DFT results

Within PBEsol+D3(BJ), PbHg2Te3 (space group P-3m1) is found to have a V/N of 28 Å³ per atom. monoclinic Hf$_2$S$_3$ (space group C2/m, No. 12) was studied in hybrid DFT (HSE06), where its E$_f$ equals -1.7 eV per atom.